Within HSE06 at r2SCAN's lattice, a complex of a F interstitial and Si-site B in 4H-carborundum (4H polytype, charge 0, Cs symmetry, local vibrational mode: the 2nd highest of 4, mostly of atoms other than the defect's F and B, in a phonon gap) (remark: its lab check passed, but had no case like this; the structure may be metastable in r2SCAN) is found to have a wave number within the harmonic approximation of 735 cm-1.
A Ga atom (neighbours O at 1.84, 1.86 and 1.87 Å; H at 1.59 Å; nearest metal Zn at 2.93 Å; 1.59 Å from the defect) at an O vacancy holding one H (charge -1; as H on metal; the missing O was bonded to 2 In, 1 Ga and 1 Zn; nearest metals Ga at 1.8 Å, Zn at 1.9 Å, In at 2.3 Å, In at 3.5 Å and In at 3.6 Å) in a-InGaZnO₄ (cooling rate 270 K/ps) was studied in LAK ΔSCF on r2SCAN geometries (remark: not checked against measurements; a learned potential made the glass; metals trap two of the electrons, and in HSE06 such forms are almost never as stable as charge +1; includes a lasting rearrangement of the glass; without the cell's charged background, about 0.2 eV higher per unit of positive charge), where its core-electron binding energy shift ΔCEBE of Ga 2p from the Ga mean in the defect-free film equals -0.11 eV.
Within rev-vdW-DF2, a single F-for-Ti substitution 5.1 Å under the mixed Si–Ti termination of TiSi(210) (axes b < c < a, F relaxes off the site) (remark: this method missed its lab check on pure metals) is found to have a formation energy of substitutional F on the Ti site relative to HF(g) − 1/2 H₂(g) and Ti(s) of 3.86 eV.
Within ωB97M-V/SMD//B3LYP-D4, Si-Si bond cleavage in SiH(OSiH₃)(SiH₃)-SiH₃ (a cluster model of the native oxide on silicon) by OH⁻ in aqueous solution (explicit solvation by 3 further H2O, 1 mol dm⁻³ etchant, by an associative mechanism) (remark: this method missed its lab check; in ωB97M-V/SMD it lies below a neighboring minimum, so is no barrier from that side) is found to have a G(TS1) − G(separated reactants) for Si–O bond formation with H transfer at 25 °C of 33.1 kJ/mol.
The recoil ejection of NH from the surface of β-Si3N4(0001) with 6.0 Cl and 6.0 NH per nm² (11.86 eV center-of-mass recoil of NH along the outward normal, with its N atom 1.88 Å below the highest atom and 2 N-Si bonds to the substrate, cell area 1.50 nm², T = 0 K, one trajectory) was studied in r2SCAN molecular dynamics, where its attractive force drawing NH back to the surface after 4.51 fs equals 7.29 eV/Å, its attractive force drawing NH back to the surface after 9.86 fs equals 8.25 eV/Å, its attractive force drawing NH back to the surface after 17.16 fs equals 3.90 eV/Å, its attractive force drawing NH back to the surface after 27.68 fs equals 1.47 eV/Å, its attractive force drawing NH back to the surface after 42.75 fs equals 1.71 eV/Å and its attractive force drawing NH back to the surface after 85.84 fs equals -0.21 eV/Å.
Within ωB97M-V/SMD//B3LYP-D4 with 12 explicit outer waters, the aqueous-phase redox equilibrium [RuF(OH)₂(H₂O)₃]⁺ + e⁻ ⇌ [RuF(OH)₂(H₂O)₃]⁰ (remark: the method's mean absolute error on like measurements is 0.19 V) is found to have a standard reduction potential vs. SHE of 1.02 V.
Tricarbonyl(cycloheptatriene)molybdenum adsorbed on a full inhibitor layer of butylphosphonic acid (bound by BuPO3H2 + OH* → PC4H10O3* + H2O; 5.4 per nm²), less one molecule per cell, on OH-terminated amorphous Al₂O₃ (7.2 OH nm⁻²) (in-plane cell area 1.11 nm²) was studied in HSE06-D3(BJ)//r2SCAN+rVV10 (remark: not checked against measurements; one patch of a glass that a learned potential made; the reference layer relaxed to a lower form; the slab has a lower form), where its molecular E_ads, negative for exothermic adsorption equals -0.75 eV.
Within r2SCAN molecular dynamics, the recoil ejection of Si from the surface of Si(100)-(2×1), with one H on each dimer atom (kick along the outward normal to the Si atom, which has 4 Si-Si bonds to the surface and lies 2.61 Å below the highest atom, 1.18 nm² cell at 0 K, one trajectory after a recoil of 12.36 eV) is found to have a kinetic energy of the silicon atom's motion normal to the surface at 5.97 fs into the trajectory of 10.77 eV, a kinetic energy of the silicon atom's motion normal to the surface at 12.64 fs into the trajectory of 7.94 eV, a kinetic energy of the silicon atom's motion normal to the surface at 18.95 fs into the trajectory of 6.39 eV, a kinetic energy of the silicon atom's motion normal to the surface at 27.7 fs into the trajectory of 5.27 eV, a kinetic energy of the silicon atom's motion normal to the surface at 36.4 fs into the trajectory of 4.55 eV and a kinetic energy of the silicon atom's motion normal to the surface at 46.03 fs into the trajectory of 3.72 eV.
Within r2SCAN+rVV10//rev-vdW-DF2, solid Hf(C5Me5)(iPr-famd)Cl2 (molecular crystal, space group P212121, 4 formula units per primitive cell, hypothetical packing copied from the Zr analogue, an ordered model of a disordered crystal) (remark: the same calculation in rev-vdW-DF2 missed its lab check on differences between like compounds) is found to have a ΔE_sub (static, no vibrations) of 137.0 kJ/mol and a sublimation enthalpy at 298 K from the static energy with a −2RT correction of 132.0 kJ/mol.
the aqueous conversion of [Pb(NH3)(OH)(H2O)2]⁺ (distorted seesaw, singlet) to [Pb(NH3)(OH)]⁺ (bent, singlet) (water gained or lost referenced to the liquid) was studied in LC-ωPBE-D3(BJ)/SMD//B3LYP-D4 with no outer waters (remark: not checked against measurements), where its standard Gibbs free energy change at 25 °C equals 4.3 kJ/mol.
An In atom (bonded to 6 O; to 7 O without the defect; 2.49 Å from the defect) at interstitial H (charge +1; as a hydroxyl; nearest metals Ga at 2.4 Å, In at 2.5 Å, Ga at 2.5 Å, In at 2.5 Å and In at 2.6 Å) in amorphous indium gallium oxide with an atomic In:Ga ratio of 3:1 was studied in HSE06 on r2SCAN geometries (remark: such values missed their lab check, which had only other elements; a learned potential made the glass; the structure isn't a minimum in HSE06), where its C_Q(¹¹⁵In) equals -249 MHz.
Within HSE06, Si-site Au in alpha-quartz silicon(IV) oxide (charge 0, spin 1/2, about C1 symmetry, nucleus: O with 1 Si at 1.61 Å and 1 Au at 1.92 Å, part of the defect, 2.64 Å from the atom with the most spin) is found to have a Fermi contact hyperfine coupling a_iso of ¹⁷O of -2.02 MHz, a ¹⁷O dipolar hyperfine coupling T (A∥ = a_iso + 2T) of -1.85 MHz, a ¹⁷O quadrupole coupling constant of -8.50 MHz, an EFG asymmetry parameter η of 0.51, a net spin within the atom's Voronoi cell of 0.004 electrons and a spin-up minus spin-down p occupation in the atom's PAW sphere of 0.005 electrons.
Within ωB97M-V//r2SCAN+rVV10, the reaction Mg* + Cl* + HCOOH(g) → Mg(HCOO)* + HCl(g) at a top Mg atom (originally bonded to 5 Cl) on MgCl2(10-14) (1.56 nm² cell) (remark: not checked against measurements) is found to have a reaction energy of the ligand's uptake of -0.17 eV.
Within HSE06, Te-site C in rhombohedral germanium(II) telluride (remark: a further charge may be stable; this method missed its lab check) is found to have a q_max (stable charge states) of 0.00 e and a lowest stable charge state q of -2 e.
Within r2SCAN+rVV10, a free-standing (110) film of 8 cation layers cut from monoclinic (P21/c) HfO2 (with 5 H2O taken up on each face per 38 Å² cell) (remark: not checked against measurements; some molecules are loosely bound and turn easily; sensitive to the arrangement of H) is found to have an absolute value of the vacuum-level discontinuity across the film of 0.01 eV and a change in ionization potential relative to the bare film (from the bulk VBM, averaged over both surfaces) of 0.51 eV.
Within r2SCAN+rVV10, the reaction Hf(NMe2)4 → C8H23HfN4* + H* (by C-H scission; Hf(NMe2)4 = tetrakis(dimethylamido)hafnium) at a full inhibitor layer of butanethiol (bound by BuSH → C4H9S* + H*; 5.1 per nm²) on clean (001) surface of C54-type TiSi₂ (in-plane cell area 1.57 nm²) (remark: not checked against measurements; a higher saddle may lie on the way; an unconfirmed saddle; the slab has a lower form) is found to have a TS energy relative to separated reactants of 2.74 eV, an Ea from the adsorbed state of 3.32 eV and an ETS(inhibited) − ETS(uninhibited), each at its best site of 5.20 eV.
Within r2SCAN+rVV10, the Pd(111) surface carrying 22.9 adsorbed hydrogen atoms per nm², with no termination before adsorption (0.79 nm² slab cell) (remark: from a provisional projection; its electronic state is in doubt; r2SCAN+rVV10's magnetism here may be an artefact) is found to have an average ICOHP(H–Pd) (added H at fcc site, bound to 3 Pd) of -1.66 eV and a bond order (ICOBI) averaged over the bonds from added H in a face-centred cubic (fcc) hollow to its 3 Pd neighbours of 0.24.
the CHNH* → CNH* + H* step on the Si-terminated RhSi(011) slab (MnP prototype, axes b < a < c) was studied in rev-vdW-DF2 (remark: this method missed its lab check), where its activation barrier relative to the adsorbed reactant equals 1.21 eV.
Within RPBE//rev-vdW-DF2, the reaction MoH2Cp2* → MoH2(cyclo[CCHCHCHCH])(Cp)* + H* on Mo(110) precovered with 11.4 O per nm² (1.75 nm² cell) (remark: the layer has a lower arrangement that the search missed; the barrier may be far too high, as the path may not begin at the reactant's lowest pose; the layer rearranges into a higher form than its reference, and a lower one may exist) is found to have an energy of the activated complex relative to the reactant in the gas phase of 1.65 eV.
the reaction of [Au(H₂O)₂]⁺ with CH₄N₂S in water to give [Au(CH₄N₂S)(H₂O)]⁺ and H₂O (ligand, in any protonation state: thiourea) was studied in ωB97M-V/SMD//B3LYP-D4 with 12 explicit outer waters (remark: this method missed its lab check; the method's mean absolute error on like measurements is 1.8 log units; a structure keeps a stray imaginary mode), where its log10 of the stability constant at 25 °C equals 14.9 and its standard Gibbs free energy change for the reaction at 25 °C equals -84.8 kJ/mol.
Within rev-vdW-DF2, CH₃NH₂* → CH₂NH₂* + H* on Hf/N-terminated HfN(100) (remark: this method missed its lab check; the program warned about an electronic state) is found to have an activation barrier relative to the adsorbed reactant of 1.42 eV and an energy of the activated complex relative to the reactant in the gas phase of 0.21 eV.
Substitutional O in germanium was studied in HSE06 (remark: an unsure finite-size correction; a less sure level; this method missed its lab check on levels), where its E_ZPL (electron capture, initial charge 0) equals 0.51 eV.
polar o-ZrO₂ co-doped on the cation sublattice with Lu (12.5%) and Nb (12.5%) (no applied stress, random alloy modelled by one Zr₂₄Lu₄Nb₄O₆₄ SQS, single-domain, axis convention: 1 the longest axis, 3 parallel to P on the fluorite-referenced branch) was studied in r2SCAN (remark: not checked against measurements), where its piezoelectric charge coefficient (d33) equals -2.2 pm/V, its piezoelectric charge coefficient (d31) equals -7.3 pm/V, its piezoelectric charge coefficient (d32) equals -3.2 pm/V, its piezoelectric charge coefficient (d15) equals -5.3 pm/V, its piezoelectric charge coefficient (d24) equals 10.0 pm/V and its piezoelectric strain coefficient d33,f of a laterally clamped film, along c equals -4.80 pm/V.
the Σ51 (551)[1-10] symmetric tilt grain boundary in fcc Ag was studied in PBEsol (remark: the same calculation in r2SCAN missed its lab check), where its γGB equals 0.543 J/m2.
Within CCSD(T)//PBE0-D3(BJ), the gas-phase reaction NHCl2 → NCl2 + H (remark: not checked against measurements) is found to have a BDE at 298 K of 334.7 kJ/mol.
Within LC-ωPBE-D3(BJ)/SMD//B3LYP-D4, aqueous Si–N bond cleavage by HF at a SiF-NH corner site of the Si₄(NH)₆ cage model of silicon nitride (other corners H-terminated) (explicit solvation by 3 further H2O, 1 mol dm⁻³ etchant, by an associative mechanism) (remark: this method missed its lab check; the change with temperature is unreliable; ωB97M-V's Si-N barriers are far below those from measured etch rates) is found to have a log10 of the Eyring rate constant per bond (s⁻¹) at 80 °C and 1 M etchant of 6.9.
Within r2SCAN, an O vacancy with 2 N in place of 2 O beside it near the interface of amorphous Al2O3 on amorphous In3GaZn2O8 (0.4 Å into the amorphous Al2O3 from interface 1) (remark: one site in one model; a lower structure may be missing; not checked against measurements) is found to have an energy of the passivating reaction with atom exchange against N₂ and O₂ molecules (negative when exothermic), Fermi level mid-gap in amorphous In₃GaZn₂O₈ of 9.22 eV.
Within r2SCAN on r2SCAN+rVV10 geometries, a surface Ta atom (bonded to H and 10 Ta, and to Cl of the adsorbate; 0.1 Å above the adsorbate-free surface's top heavy atom) beside reacted HCl (split into Cl (on Ta) and H (on Ta)) on bare Ta(110) (coverage 0.81 per nm²) (remark: other products may be lower) is found to have a Bader charge on Ta in the ground state of 0.30 e and a final-state partial charge on Ta from Bader analysis, including the charge of the core hole of -0.40 e.
Within r2SCAN ΔSCF on r2SCAN+rVV10 geometries, an F atom (bonded to 3 Co of the surface; one of 2 alike) of reacted XeF2 (split into Xe (with no bond to the surface) and 2 × F (on Co)) on adsorbate-free Co(0001) (surface concentration Γ = 1.19 nm⁻²) (remark: its lab check passed, but had no case like this; other products may be lower) is found to have a F 1s BE (vs. EF, one-point calibration to experiment) of 683.78 eV.
Within harmonic transition-state theory on r2SCAN+rVV10//rev-vdW-DF2, the reaction cyclo[C(CH2CH2)CH(O)CHCHCHCH]* + O* → cyclo[C(CH2CH)CH(O)CHCHCHCH]* + OH* on Ru(10-11) (remark: the same calculation in rev-vdW-DF2 missed its lab check on barriers) is found to have a log10 k_fwd (s⁻¹ per site, unit coverages) at 200 °C of -0.2, a log10 k_fwd (s⁻¹ per site, unit coverages) at 300 °C of 2.2, a log10 k_fwd (s⁻¹ per site, unit coverages) at 400 °C of 3.8 and a log₁₀(k_−1/s⁻¹), reverse step, per site with θ = 1 for each reacting adsorbate, T = 300 °C of 3.6.
Within transition-state theory on optB88-vdW//r2SCAN+rVV10, tricarbonyl(trimethylenemethane)ruthenium adsorbed on a full inhibitor layer of methanethiol (bound by MeSH → CH3S* + ½ H2; 6.1 per nm²) on clean copper (111) surface (in-plane cell area 1.48 nm²) (remark: not checked against measurements; with estimated vibrations) is found to have a log10 of the first-order rate constant for molecular desorption in s⁻¹ at 150 °C of 10.8, a log10 of the first-order rate constant for molecular desorption in s⁻¹ at 250 °C of 12.1 and a log10 of the first-order rate constant for molecular desorption in s⁻¹ at 350 °C of 13.0.
the surface step CH₂CCH* + O* → CHCCH* + OH* on the (110) face of tungsten was studied in harmonic transition-state theory on optB88-vdW//rev-vdW-DF2 (remark: the same calculation in rev-vdW-DF2 missed its lab check on barriers), where its log10 k_fwd (s⁻¹ per site, unit coverages) at 200 °C equals -5.0, its log10 k_fwd (s⁻¹ per site, unit coverages) at 300 °C equals -1.8, its log10 k_fwd (s⁻¹ per site, unit coverages) at 400 °C equals 0.4 and its log₁₀(k_−1/s⁻¹), reverse step, per site with θ = 1 for each reacting adsorbate, T = 300 °C equals 8.1.